Simulation summary

Compound & Theory & Remark & log10(k$_{rev}$/s⁻¹) at 300 °C, per site at unit coverages \\
\hline
the reaction SiH2Cl2* → SiHCl2* + H* on Ru(0001) & harmonic transition-state theory on r2SCAN+rVV10//rev-vdW-DF2 & the same calculation in rev-vdW-DF2 missed its lab check on barriers; it probably has a faster way to split; no saddle, as the path falls straight to the products; a reactant or product has no intact minimum & -12.6 \\